Simulation summary

HSE06 on r2SCAN geometries run on amorphous indium gallium zinc oxide with an atomic ratio of In:Ga:Zn = 4:1:1, Ga atom (with a share of the trapped electrons; neighbours O at 1.91, 1.92 and 1.95 Å; nearest metal In at 2.82 Å; 2.52 Å from the defect) at an O vacancy holding one H (charge -1; as H on metal; the missing O was bonded to 2 In, 1 Ga and 1 Zn; nearest metals Zn at 2.0 Å, In at 2.2 Å, In at 2.3 Å, Ga at 2.5 Å and Ga at 3.3 Å) (remark: such values missed their lab check; a learned potential made the glass; it may ionize in a larger cell; metals trap two of the electrons, and in HSE06 such forms are almost never as stable as charge +1; the sign means little, as η is near 1) finished: C_Q(⁷¹Ga) = 13.9 MHz, asymmetry ηQ of the quadrupole coupling tensor = 0.86